DFT results

Within r2SCAN on HSE06 geometries, the point defect F_O in C-type yttrium(III) oxide (charge 0, spin 1/2, about C1 symmetry, nucleus: Y with 5 O at 2.21 to 2.37 Å and 1 F at 2.60 Å, with the most spin) (remark: hardly checked against measurements for such a metal; this charge is never the stable one; the orbital term is left out, and may be large; the isotropic part lacks core polarization) is found to have a ⁸⁹Y isotropic hyperfine coupling constant of -62.8 MHz and a ⁸⁹Y uniaxial hyperfine constant (A∥ − a_iso)/2 of -2.94 MHz.